Calculated properties

| formula | space group | system | method | remark | result |
|---|---|---|---|---|---|
| TiB2 | P6/mmm | AlB2-type structure, in tension along [10-10], other stresses relaxed | RPBE | not checked against measurements | engineering strain corresponding to the ideal tensile strength 15 % |
| CdTe | F-43m | one-dimensional strain normal to (100), laterally clamped | r2SCAN | - | E_strain at tensile strain ε = 18% 158.3 meV atom⁻¹; E_strain at tensile strain ε = 21% 209.7 meV atom⁻¹; E_strain at tensile strain ε = 24% 266.5 meV atom⁻¹ |
| protolytic ligand substitution of InCl3(g) with (CH3)2NNH2(g) that produces In(CH3N(CH3)NH)Cl2(g) and releases HCl(g) | - | - | ωB97M-V//ωB97X-D3(BJ) | - | enthalpy of reaction at 298 K 81.6 kJ/mol; reaction free energy ΔG at 100 °C and 1 bar 88.2 kJ/mol; reaction free energy ΔG at 200 °C and 1 bar 90.5 kJ/mol; reaction free energy ΔG at 300 °C and 1 bar 92.7 kJ/mol; reaction free energy ΔG at 400 °C and 1 bar 94.9 kJ/mol |
| freestanding (101)-oriented Hf0.5Zr0.5O2 thin film 8 cation layers thick, cut from the ferroelectric orthorhombic Pca2_1 phase | - | polar along c, Hf and Zr ordered in alternate layers, after adsorption of 3 HF on each face of the 37 Å² cell | r2SCAN+rVV10 | not checked against measurements; it may have no barrier to the lower form; only metastable | bulk-referenced out-of-plane strain between cation planes 1 and 2 (labeled from the face with positive bound polarization charge) -4.7 %; bulk-referenced out-of-plane strain between cation planes 2 and 3 (labeled from the face with positive bound polarization charge) 2.1 %; bulk-referenced out-of-plane strain between cation planes 3 and 4 (labeled from the face with positive bound polarization charge) 1.6 %; bulk-referenced out-of-plane strain between cation planes 4 and 5 (labeled from the face with positive bound polarization charge) 0.8 %; bulk-referenced out-of-plane strain between cation planes 5 and 6 (labeled from the face with positive bound polarization charge) 1.3 %; bulk-referenced out-of-plane strain between cation planes 6 and 7 (labeled from the face with positive bound polarization charge) 0.6 % |
| clean Ti(0001) | - | reaction N2H4 → NHNH2* + H* (dissociative adsorption), 1.19 nm² surface cell | r2SCAN+rVV10 | not checked against measurements; may bind too weakly, as it quenches the slab's magnetism in r2SCAN+rVV10; r2SCAN+rVV10's magnetism here may be an artefact | adsorption energy before reaction (negative if bound) -1.41 eV |
| *N2H4 → *NH2NH + *H on CH2CHCH2*-precovered Rh(211), 2.8 CH2CHCH2* nm⁻² | - | surface cell area 1.07 nm² | harmonic transition-state theory on r2SCAN+rVV10//rev-vdW-DF2 | the same calculation in rev-vdW-DF2 missed its lab check on clean surfaces' barriers; the slab's lower magnetic state isn't used | log10 kf(200 °C) in s⁻¹ 6.8; log10 kf(300 °C) in s⁻¹ 7.9; log10 kf(400 °C) in s⁻¹ 8.7 |
| diamond cubic Si | Fd-3m | defect pair of As at a substitutional site and Sb at a substitutional site, N↑ − N↓ equivalent to 0 μB at q = +2 and 1 μB at q = +1 | r2SCAN | the pair isn't bound at some charges; from an extrapolated curve; such barriers missed their lab check, and real ones can be far lower | classical barrier to electron trapping by the defect in charge state +2, from configuration-coordinate curves 1.51 eV |
| splitting of Ga(OH)2(H2O)-OGa(OH)2(H2O) (model cluster for Ga2O3) at its Ga–O bond by the HF2⁻ anion together with the NH4⁺ cation in aqueous medium | - | route starting with metal binding of the new group, in 1 M pre-associated etchant with 3 extra explicit solvent waters | ωB97M-V/SMD//B3LYP-D4 | this method missed its lab check; includes the metal's uptake of water; the metal may hold too few waters; forms with a further bridge, which can be much lower, were left out | ΔG_TS1 relative to the sum of the isolated reactants (Ga–F bond making, T = 25 °C) -4.2 kJ/mol; Gibbs free energy at 25 °C of intermediate Int1 (after the metal binds a new ligand other than water, before bond cleavage) referenced to the infinitely separated reactants -30.8 kJ/mol; ΔG(TS2, Ga–F formation + H transfer) vs. separated reactants at 25 °C -15.9 kJ/mol |